Computed values

| compound | case | theory | remark | result |
|---|---|---|---|---|
| Pt(111) (clean surface) | Cl atom (in Cl4W; bonded to W; one of 3 alike) of the adsorbed product of the step WCl5 → WCl4* + Cl*, surface coverage 0.94 nm⁻² | PBEsol ΔSCF on r2SCAN+rVV10 geometries | not checked against measurements; the program warned about the relaxation's electronic state; the product may have lower forms | core-level Cl 2p3/2 binding-energy shift (relative to Cl bonded to H in gaseous HCl, after adding the adsorbate-free surface's work function) -3.44 eV |
| Ta(110) (clean surface) | Cl atom (bonded to 3 Ta of the surface) of the adsorbed product of the step TaCl5 → TaCl4* + Cl*, surface coverage 0.81 nm⁻² | RPBE ΔSCF on r2SCAN+rVV10 geometries | not checked against measurements; the product may have lower forms | core-level Cl 2p3/2 binding-energy shift (relative to Cl bonded to Ta in gaseous TaCl5, a mean over 5 such atoms, after adding the adsorbate-free surface's work function) -1.37 eV |
| β-Si3N4 (0001) facet functionalized with OH at 6.0/nm² and NH at 6.0/nm² | Cl atom (bonded to Zr; accepting 2 H bonds from O; one of 4 alike) of intact adsorbed ZrCl4, surface coverage 0.67 nm⁻² | r2SCAN ΔSCF on r2SCAN+rVV10 geometries | not checked against measurements; the surface is metastable, as it has a lower form; a bond of the surface opens | core-level Cl 2p3/2 binding-energy shift (relative to Cl bonded to Zr in gaseous ZrCl4) -1.68 eV; initial-state part of the Cl 2p3/2 shift (relative to Cl bonded to Zr in gaseous ZrCl4) -0.72 eV; final-state (screening) part of the Cl 2p3/2 shift (relative to Cl bonded to Zr in gaseous ZrCl4) -0.96 eV |
| W(110) (clean surface) | Cl atom (bonded to 3 W of the surface; one of 2 alike) of reacted SOCl2 (split into S (on W), O (on W) and 2 × Cl (on W)), surface coverage 0.88 nm⁻² | RPBE ΔSCF on r2SCAN+rVV10 geometries | not checked against measurements; other products may be lower | core-level Cl 2p3/2 binding-energy shift (relative to Cl bonded to S in gaseous SOCl2, after adding the adsorbate-free surface's work function) -1.99 eV |